DFT results

4H-SiC (P63mc), O on C's site next to P on C's site, 4H polytype, charge +1, on the C site with 4 Si at 1.89 Å | r²SCAN (remark: such values missed their lab check) | initial-state chemical shift of the C 1s binding energy with respect to the defect-free host, averaged over 2 atoms located 2.5 Å from the center of the defect 0.30 eV | initial-state ΔBE(C 1s) vs. defect-free crystal (single atom at r = 3.0 Å from defect center) 0.30 eV | initial-state ΔBE(C 1s) vs. defect-free crystal (single atom at r = 3.3 Å from defect center) 0.68 eV | initial-state ΔBE(C 1s) vs. defect-free crystal (single atom at r = 3.4 Å from defect center) 0.70 eV | initial-state chemical shift of the C 1s binding energy with respect to the defect-free host, averaged over 2 atoms located 3.9 Å from the center of the defect 0.17 eV | initial-state chemical shift of the C 1s binding energy with respect to the defect-free host, averaged over 2 atoms located 4.0 Å from the center of the defect 0.46 eV